Computed values

Calculations on MgHgGePbP4 in I-4 with MS1 yield a V/N of 24.5 Å³/atom.
With r2SCAN+D3(BJ), we obtain for a 2D sheet of ZnPSeS2 in C2/m (1-layer) a ΔEf of -0.46 eV/atom.
Calculations on Ga4Co2Mn in P4/mmm with r2SCAN yield a density of states N(E) averaged over approximately EF ± 0.4 eV of 0.457 states/eV per atom and a maximum spin magnetic moment on a single atom of 3.321 μB.
With r2SCAN, we obtain for BiPd6Mg4Sb in C2/m a V/N of 17.0 Å³/atom.
Calculations on the (100) surface of MgLaRhSi2 in I-4m2 (4.1 Å film) with r2SCAN+SOC (remark: doubtful: it includes the strain energy of another functional's geometry) yield a surface energy γ of 1.25 J/m².
Calculations on a (110)-oriented surface of Ag3Ti2 in P4/nmm (7.1 Å thick film) with r2SCAN yield a density of states N(E) averaged over approximately EF ± 0.2 eV of 0.697 states/eV per atom, an electron spin polarization in an energy window around EF of 34.36 % and a maximum spin magnetic moment on a single atom of 1.351 μB.
Calculations on a Zr-on-Ta substitution (Zr_Ta) (next to 3 Mo and 11 Ta) in MoTa6 in R-3m (1-in-24 replacement) with r2SCAN yield a substitution energy of 0.53 eV.
Calculations on Sb6S2Te7 in C2/m with r2SCAN yield a calculated electronic band gap of 0.29 eV.